* Sc4Al3N7 (scandium aluminum nitride) (R3m): hybrid DFT (HSE06) calculated lowest direct band-gap energy E_dir 2.538 eV
* Na3LiCl4 (Imm2): AM05 me* 0.48 m₀
* spinel zinc gallate (Fd-3m): r2SCAN+D4 volume per atom 10 A^3/atom
* KTl3F4 (potassium thallium fluoride) (Pm): HISS+SOC calculated energy band gap 4.0 eV
* AuGaS2 (R-3m): WC ΔEf -0.4 eV per atom
* NbAuAl intermetallic (I4mm): HSE12s calculated energy band gap 0.0 eV
* Zr3RhGa3Ge2 (P-62m): PET-MAD-S 1.6 (machine-learned potential) frequency of the lowest Γ-point optical mode (negative values denote imaginary frequencies) 90.59 cm-1
* Ti4Mo4C3N (I4mm): DFT (r2SCAN) ΔEf -0.8 eV per atom
* Mg2Mn2SeTe3 (P-4m2): hybrid DFT (HSE06) (remark: not the ground state) calculated energy band gap 2.2 eV
* BaAu2GaGe (barium gold gallium germanide) (I-4m2): hybrid DFT (HSE06) calculated energy band gap 0.0 eV
* Ti3Ir2CuGa2Al (Amm2): SOGGA11 calculated energy band gap 0.0 eV
* RbKPdBr3Cl (Pm): vdW-DF2 ΔEf -1.5 eV per atom
* Al8As5Sb3 (R3m): optB88-vdW calculated energy band gap 0.7 eV
* HfMnAu4 intermetallic (P4/mmm), at 16 GPa: HSE12s volume per atom 16 A^3/atom
* LiBaAs (lithium barium arsenide) (P6_3/mmc): PET-MAD-S 1.6 (machine-learned potential) frequency of the lowest Γ-point optical mode (negative values denote imaginary frequencies) 63.66 cm-1, κl,avg (300 K) 2.626 W/mK, κ_lat ⊥ c at 300 K 2.560 W/mK, c-axis component of the lattice thermal conductivity tensor at 300 K 2.757 W/mK, κl,avg (300 K, no isotope scattering) 2.652 W/mK
* GeSbF5 (C2/c): DFT (r2SCAN) D_calc 3.806 g/cm^3, mean NN distance 2.046 Å, lattice constant a 8.707 Å, length of lattice vector c 8.457 Å, angle between the a and c axes of the conventional cell 109.9 degrees, avg. NN distance at the Sb site (6 neighbors) 2.211 Å